DFT results

hexagonal ZnAl₃ZrN₅ (P6₃mc) / r²SCAN / shear modulus G: 122 GPa / Young modulus: 305 GPa
tetragonal Cu₂PuO₄ (I4₁/a) / r2SCAN+U / shear modulus G: 58 GPa / Young modulus: 158 GPa